r²SCAN+U run on orthorhombic VMoO5 (vanadyl molybdate) in #62 finished: formation enthalpy = -2.12 eV per atom